First-principles data

[Tersoff (force field)] GeSi13 in #8 (remark: without LO-TO splitting): highest optical phonon frequency at Γ = 533 cm⁻¹